crystal  case  method  remark  reaction energy of the ligand's uptake [eV]
amorphous HfO2 with 6.7 F/nm²  reaction HfBr2* + F* + SiBr4(g) → HfBr3* + SiFBr3(g) at a top Hf atom (originally bonded to 5 F and 1 O), surface area of 1.19 nm² per cell  r2SCAN+rVV10  not checked against measurements; a state may be metastable; one patch of a glass that a learned potential made; the surface is metastable, as it has a lower form  -0.25
bare β-Ga2O3(010)  reaction Ga(CH3COO)2* + CH3COOH(g) → Ga(CH3COO)3* + H* (on O) at a top Ga atom (originally bonded to 3 O), 1.37 nm² cell  RPBE//r2SCAN+rVV10  not checked against measurements; a state may be metastable; the surface is metastable, as it has a lower form  -1.21
fluorinated α-Al2O3(0001), θ(F) = 15.3 nm⁻²  reaction Al* + F* + SiH4(g) → AlH* + SiH3F(g) at a top Al atom (originally bonded to 3 O and 3 F), surface area of 1.37 nm² per cell  HSE06-D3(BJ)//r2SCAN+rVV10  not checked against measurements  0.92
(100) crystal face of the δ form of ZnCl2  reaction Zn* + Cl* + C2H6(g) → Zn(C2H5)* + HCl(g) at a top Zn atom (originally bonded to 4 Cl), surface area of 1.82 nm² per cell  ωB97M-V//r2SCAN+rVV10  not checked against measurements  2.22
amorphous AlF3  reaction Al(acac)* + F* + Sn(acac)2(g) → Al(acac)2* + SnF(acac)(g) at a top Al atom (originally bonded to 5 F), surface area of 1.39 nm² per cell  RPBE//r2SCAN+rVV10  not checked against measurements; crowded by its periodic images; one site of one small amorphous model  0.07
(100) HfF4  reaction HfH2* + F* + H2(g) → HfH3* + HF(g) at a top Hf atom (originally bonded to 6 F), surface area of 1.52 nm² per cell  RPBE//r2SCAN+rVV10  not checked against measurements  1.79
fluorinated wurtzite ZnO(10-10), with 11.9 F per nm²  reaction Zn* + F* + H2O(g) → Zn(OH)* + HF(g) at a top Zn atom (originally bonded to 4 F and 1 O), 1.34 nm² cell  RPBE//r2SCAN+rVV10  not checked against measurements; the surface is metastable, as it has a lower form  0.08
ZrF4(100) in the β phase  reaction Zr* + F* + NH3(g) → Zr(NH2)* + HF(g) at a top Zr atom (originally bonded to 6 F), surface area of 1.54 nm² per cell  HSE06-D3(BJ)//r2SCAN+rVV10  not checked against measurements  0.78
sixfold-coordinated site on GaF3(01-12)  reaction Ga(hfac)* + F* + Hhfac(g) → Ga(hfac)2* + HF(g) at a top Ga atom (originally bonded to 6 F), surface area of 2.01 nm² per cell  r2SCAN+rVV10  not checked against measurements; a state may be metastable  0.02
F-terminated m-ZrO2(-111) (18.0 F nm⁻²)  reaction Zr(NH3)* + NH3(g) → Zr(NH3)2* at a top Zr atom (originally bonded to already come out onto the surface, 6.4 Å from its site, and has 6 F), rebuilt surface geometry, in-plane cell area 1.33 nm²  r2SCAN+rVV10  not checked against measurements; includes a rearrangement of the surface; the surface has many rebuilt forms, and lower ones may exist; the surface is metastable, as it has a lower form  -1.44
clean (110) facet of rutile-structured TiO2  reaction Ti(CH3COO)3* + CH3COOH(g) → Ti(CH3COO)4* + H* (on O) at a top Ti atom (originally bonded to 5 O), surface area of 1.15 nm² per cell  ωB97M-V//r2SCAN+rVV10  not checked against measurements; a state may be metastable; crowded by its periodic images; sensitive to the slab's thickness  -0.99
GaN(0001), with three F for every four top Ga atoms  reaction Ga(CH3)2* + F* + CH4(g) → Ga(CH3)3* + HF(g) at a top Ga atom (originally bonded to 3 N and 3 F), surface area of 1.40 nm² per cell  rev-vdW-DF2//r2SCAN+rVV10  not checked against measurements; a state may be metastable; the polar slab has an unscreened field  1.66
fluorinated (111)-oriented slab of bixbyite In2O3 with 3.4 × 10¹⁴ fluorine atoms per cm²  reaction In* + F* + HNMe2(g) → In(NMe2)* + HF(g) at a top In atom (originally bonded to 3 O and 3 F), surface area of 1.78 nm² per cell  r2SCAN+rVV10  not checked against measurements  0.80
clean NiO(100)  reaction Ni(OCH3)* + CH3OH(g) → Ni(OCH3)2* + H* (on O) at a top Ni atom (originally bonded to 5 O), surface area of 1.38 nm² per cell  HSE06-D3(BJ)//r2SCAN+rVV10  not checked against measurements; another spin state is close in energy  -1.27
amorphous HfOF2  reaction Hf(CH3)2* + F* + Al(CH3)3(g) → Hf(CH3)3* + AlF(CH3)2(g) at a top Hf atom (originally bonded to 6 F), surface area of 1.39 nm² per cell  rev-vdW-DF2//r2SCAN+rVV10  not checked against measurements; one site of one small amorphous model  0.33
(10-14) MgCl2  reaction Mg* + Cl* + H(Me2amd)(g) → Mg(Me2amd)* + HCl(g) (Me2amd = N,N'-dimethylacetamidinate) at a top Mg atom (originally bonded to 5 Cl), surface area of 1.56 nm² per cell  RPBE//r2SCAN+rVV10  not checked against measurements  0.89
(100) HfF4  reaction Hf* + F* + HI(g) → HfI* + HF(g) at a top Hf atom (originally bonded to 6 F), surface area of 1.52 nm² per cell  rev-vdW-DF2//r2SCAN+rVV10  not checked against measurements  0.42
(10-14) MnCl2  reaction Mn* + Cl* + CH4(g) → Mn(CH3)* + HCl(g) at a top Mn atom (originally bonded to 5 Cl), surface area of 1.58 nm² per cell  RPBE//r2SCAN+rVV10  not checked against measurements  2.57
LaF3(0001)  reaction La(Me2amd)* + F* + H(Me2amd)(g) → La(Me2amd)2* + HF(g) (Me2amd = N,N'-dimethylacetamidinate) at a top La atom (originally bonded to 9 F), 1.33 nm² cell  RPBE//r2SCAN+rVV10  not checked against measurements; a state may be metastable  1.79
ScF3(100) at its fivefold site  reaction Sc(Me2amd)* + F* + H(Me2amd)(g) → Sc(Me2amd)2* + HF(g) (Me2amd = N,N'-dimethylacetamidinate) at a top Sc atom (originally bonded to 5 F), 1.62 nm² cell  r2SCAN+rVV10  not checked against measurements; a state may be metastable; crowded by its periodic images  1.40
(10-14) surface of NiCl2 with one extra NiCl2 unit  reaction Ni* + NH3(g) → Ni(NH3)* at the added Ni atom (originally bonded to 4 Cl), surface area of 1.44 nm² per cell  r2SCAN+rVV10  not checked against measurements  -1.79